DFT results

1. Al3As2PO12 (space group C2), -1.6% uniaxial strain along [001]: PBE (remark: doubtful) directional harmonic mean hole mass ⟨1/m$_h$*⟩⁻¹ 8.960 mₑ
2. In2YAlN4 (space group I-42m): PBE (remark: doubtful) directional harmonic mean hole mass ⟨1/m$_h$*⟩⁻¹ 1.735 mₑ
3. In2GaAlO6 (space group P-6m2), +2% biaxial strain in the (11-20) plane: PBEsol (remark: doubtful) directional harmonic mean hole mass ⟨1/m$_h$*⟩⁻¹ 1.851 mₑ
4. Mg$_2$Pb$_2$SeTe$_3$ (space group Fmm2): r2SCAN (remark: doubtful) directional harmonic mean hole mass ⟨1/m$_h$*⟩⁻¹ 0.445 mₑ
5. Mo$_2$S$_3$Se (space group P3m1): GFN1-xTB (tight binding) (remark: doubtful: it relaxed to a cell whose proportions differ from the given one's by over 8%) directional harmonic mean hole mass ⟨1/m$_h$*⟩⁻¹ 1.215 mₑ
6. Li$_2$KInF$_6$ (space group Fm$\bar{3}$m): r2SCAN directional harmonic mean hole mass ⟨1/m$_h$*⟩⁻¹ 1.974 mₑ
7. hexagonal InGaO$_3$: LDA directional harmonic mean hole mass ⟨1/m$_h$*⟩⁻¹ 1.579 mₑ
8. demicheleite-(Cl) (BiSCl) (space group Pnma): PBE+D3(BJ) directional harmonic mean hole mass ⟨1/m$_h$*⟩⁻¹ 0.757 mₑ
9. cubic CsGeBr3 (space group Pm-3m): PBEsol directional harmonic mean hole mass ⟨1/m$_h$*⟩⁻¹ 0.032 mₑ, shear modulus (VRH average) 14.77 GPa, E$_{VRH}$ 37.40 GPa, C$_{11}$ 58.24 GPa, C$_{12}$ 10.80 GPa
10. Si$_2$CGe (space group I$\bar{4}$2d), +2% biaxial (001) strain at constant perpendicular cell length: r2SCAN directional harmonic mean hole mass ⟨1/m$_h$*⟩⁻¹ 0.439 mₑ, average of the two in-plane principal stresses (tension taken as positive) 5.931 GPa
11. Mg$_3$STe$_2$ (space group I$\bar{4}$m2): PBE (remark: doubtful) directional harmonic mean hole mass ⟨1/m$_h$*⟩⁻¹ 0.469 mₑ
12. AlBN$_2$ (space group P$\bar{4}$m2), ε$_{biax}$ = -1% in the (100) plane: PBEsol (remark: doubtful) directional harmonic mean hole mass ⟨1/m$_h$*⟩⁻¹ 0.731 mₑ
13. Ca$_2$TeO$_5$ (space group C2/c), lattice parameters set to Pb$_2$TeO$_5$ values: PBEsol (remark: doubtful) directional harmonic mean hole mass ⟨1/m$_h$*⟩⁻¹ 3.876 mₑ
14. GaNbO$_4$ (space group Pmc2$_1$), +0.75% [100]/[010] shear strain: PBEsol directional harmonic mean hole mass ⟨1/m$_h$*⟩⁻¹ 3.734 mₑ, E(ε) − E(0) 0.062 meV/atom, shear stress σ$_s$ 0.262 GPa
15. LuInGa$_2$O$_6$ (space group Cm): WC (remark: doubtful) directional harmonic mean hole mass ⟨1/m$_h$*⟩⁻¹ 1.334 mₑ
16. CdZnGe$_2$O$_6$ (space group R3): PBEsol (remark: doubtful) directional harmonic mean hole mass ⟨1/m$_h$*⟩⁻¹ 2.393 mₑ
17. GeO$_2$ (space group Ima2): LDA (remark: doubtful) directional harmonic mean hole mass ⟨1/m$_h$*⟩⁻¹ 4.573 mₑ
18. Hf$_2$GeSiO$_8$ (space group C2/m): LDA directional harmonic mean hole mass ⟨1/m$_h$*⟩⁻¹ 1.659 mₑ
19. BaSnN$_2$C$_2$S$_2$Cl$_2$ (space group Pm), ε$_{biax}$ = -0.8% in the (001) plane: PBE (remark: doubtful) directional harmonic mean hole mass ⟨1/m$_h$*⟩⁻¹ 0.927 mₑ
20. Cs$_2$LiVO$_4$ (space group Cmc2$_1$), ε$_{biax}$ = +1% in the (001) plane: PBEsol (remark: doubtful) directional harmonic mean hole mass ⟨1/m$_h$*⟩⁻¹ 7.449 mₑ
21. Ga$_2$BP$_3$ (space group Imm2), ε$_{biax}$ = +1.5% in the (001) plane: PBEsol directional harmonic mean hole mass ⟨1/m$_h$*⟩⁻¹ 0.237 mₑ, E(ε) − E(0) 4.333 meV/atom, average of the two in-plane principal stresses (tension taken as positive) 2.690 GPa
22. KBiHf$_2$O$_6$ (space group Amm2): r2SCAN directional harmonic mean hole mass ⟨1/m$_h$*⟩⁻¹ 1.756 mₑ
23. Sn2GeSiO8 (space group Pm): PBEsol directional harmonic mean hole mass ⟨1/m$_h$*⟩⁻¹ 1.512 mₑ, shear modulus (VRH average) 111.9 GPa, E$_{VRH}$ 286.9 GPa, Poisson's ratio from the Hill-averaged bulk and shear moduli 0.282, longitudinal sound speed in the polycrystalline material 7.702 km/s
24. In2Si2O7 (space group C2/m), -2.4% uniaxial strain along [100]: PBEsol (remark: doubtful) directional harmonic mean hole mass ⟨1/m$_h$*⟩⁻¹ 2.032 mₑ